Calculated properties

According to r2SCAN, tetragonal Hf2Rh2Cu2InAl (space group P-4m2, tetragonal) has an unscreened plasma energy of the conduction electrons of 4.17 eV, a lowest plasmon excitation energy of 14.02 eV, a solar absorptance of an opaque sample of 47 %, a T_lum (film thickness 10 nm) of 42 %, a width of the hyperbolic region of 0.00 eV and an avg. Im ε_inter for λ from 800 to 2500 nm of 25.

At the r2SCAN+rVV10 level, monoclinic Y6Sb2Te3Se (space group C2/m, monoclinic) shows an unscreened plasma energy of the conduction electrons of 3.00 eV, a minimum unscreened plasma energy over polarizations of 2.49 eV, a lowest plasmon excitation energy of 15.70 eV, a solar absorptance of an opaque sample of 56 %, a T_lum (film thickness 10 nm) of 61 % and a width of the hyperbolic region of 0.00 eV.

According to r2SCAN, Ti3NbC2 (space group R-3m) has an unscreened plasma energy of the conduction electrons of 3.81 eV, a minimum unscreened plasma energy over polarizations of 3.69 eV, a lowest plasmon excitation energy of 18.29 eV, a solar absorptance of an opaque sample of 46 %, a T_lum (film thickness 10 nm) of 27 % and a width of the hyperbolic region of 0.00 eV.

According to r2SCAN, Mg2NbGa4 (space group I4/mmm) has an unscreened plasma energy of the conduction electrons of 5.30 eV, a minimum unscreened plasma energy over polarizations of 4.73 eV, a lowest plasmon excitation energy of 14.54 eV, a solar absorptance of an opaque sample of 42 %, a T_lum (film thickness 10 nm) of 27 % and a width of the hyperbolic region of 0.00 eV.

At the r2SCAN level, rhombohedral Sc4Ag3Ga (space group R-3m, rhombohedral) shows an unscreened plasma energy of the conduction electrons of 4.53 eV, a minimum unscreened plasma energy over polarizations of 4.40 eV, a lowest plasmon excitation energy of 11.88 eV, a solar absorptance of an opaque sample of 47 %, a T_lum (film thickness 10 nm) of 38 % and a width of the hyperbolic region of 0.00 eV.

At the r2SCAN+rVV10 level, orthorhombic In5Bi6 (space group Immm, orthorhombic) shows an unscreened plasma energy of the conduction electrons of 5.26 eV, a minimum unscreened plasma energy over polarizations of 4.81 eV, a lowest plasmon excitation energy of 12.47 eV, a plasmonic quality factor −ε1/ε2 at 633 nm of 0.75, a solar absorptance of an opaque sample of 23 % and a T_lum (film thickness 10 nm) of 13 %.

At the r2SCAN level, tetragonal ScZrRuCu (space group P4mm, tetragonal) shows an unscreened plasma energy of the conduction electrons of 4.80 eV, a minimum unscreened plasma energy over polarizations of 4.60 eV, a lowest plasmon excitation energy of 13.15 eV, a solar absorptance of an opaque sample of 46 %, a T_lum (film thickness 10 nm) of 25 % and a width of the hyperbolic region of 0.00 eV.

According to r2SCAN, orthorhombic TiMo (space group Amm2, orthorhombic) has an unscreened plasma energy of the conduction electrons of 4.40 eV, a minimum unscreened plasma energy over polarizations of 3.74 eV, a lowest plasmon excitation energy of 10.48 eV, a plasmonic quality factor −ε1/ε2 at 633 nm of 0.16, a solar absorptance of an opaque sample of 34 % and a T_lum (film thickness 10 nm) of 19 %.

At the r2SCAN level, monoclinic Sc2GaGe (space group P21/m, monoclinic) shows an unscreened plasma energy of the conduction electrons of 3.59 eV, a minimum unscreened plasma energy over polarizations of 2.27 eV, a lowest plasmon excitation energy of 15.15 eV, a solar absorptance of an opaque sample of 52 %, a T_lum (film thickness 10 nm) of 29 % and a width of the hyperbolic region of 0.00 eV.

According to r2SCAN, cubic Fr2NaCdF6 (space group Fm-3m, cubic) has an unscreened plasma energy of the conduction electrons of 0.67 eV, a lowest plasmon excitation energy of 0.50 eV, a width of the transparent window on the high-energy side of the plasmon of 0.09 eV, a plasmonic quality factor −ε1/ε2 at 633 nm of 0.08, a solar absorptance of an opaque sample of 87 % and a T_lum (film thickness 10 nm) of 86 %.

According to r2SCAN, monoclinic IrAgZn4 (space group C2/m, monoclinic) has an unscreened plasma energy of the conduction electrons of 6.35 eV, a minimum unscreened plasma energy over polarizations of 5.84 eV, a lowest plasmon excitation energy of 13.43 eV, a plasmonic quality factor −ε1/ε2 at 633 nm of 0.56, a solar absorptance of an opaque sample of 35 % and a T_lum (film thickness 10 nm) of 33 %.

According to r2SCAN, orthorhombic Pd3B (space group Imm2, orthorhombic) has an unscreened plasma energy of the conduction electrons of 5.35 eV, a minimum unscreened plasma energy over polarizations of 4.87 eV, a plasmonic quality factor −ε1/ε2 at 633 nm of 0.45, a solar absorptance of an opaque sample of 37 %, a T_lum (film thickness 10 nm) of 28 % and a width of the hyperbolic region of 0.00 eV.

According to r2SCAN, orthorhombic YSc3Zn2 (space group Pmc21, orthorhombic) has an unscreened plasma energy of the conduction electrons of 1.49 eV, a minimum unscreened plasma energy over polarizations of 1.43 eV, a lowest plasmon excitation energy of 13.06 eV, a plasmonic quality factor −ε1/ε2 at 633 nm of 0.27, a solar absorptance of an opaque sample of 42 % and a T_lum (film thickness 10 nm) of 29 %.

According to r2SCAN, monoclinic Zr4NiSi4 (space group C2/m, monoclinic) has an unscreened plasma energy of the conduction electrons of 3.15 eV, a minimum unscreened plasma energy over polarizations of 2.74 eV, a lowest plasmon excitation energy of 18.36 eV, a solar absorptance of an opaque sample of 47 %, a T_lum (film thickness 10 nm) of 24 % and a width of the hyperbolic region of 0.00 eV.

According to r2SCAN, Cu4ZnGe (space group Cmcm) has an unscreened plasma energy of the conduction electrons of 6.79 eV, a minimum unscreened plasma energy over polarizations of 5.55 eV, a lowest plasmon excitation energy of 14.86 eV, a plasmonic quality factor −ε1/ε2 at 633 nm of 1.1, a solar absorptance of an opaque sample of 23 % and a T_lum (film thickness 10 nm) of 27 %.

According to r2SCAN, orthorhombic MnNi2 (space group Cmcm, orthorhombic) has an unscreened plasma energy of the conduction electrons of 5.54 eV, a minimum unscreened plasma energy over polarizations of 5.05 eV, a lowest plasmon excitation energy of 12.03 eV, a plasmonic quality factor −ε1/ε2 at 633 nm of 0.14, a solar absorptance of an opaque sample of 39 % and a T_lum (film thickness 10 nm) of 22 %.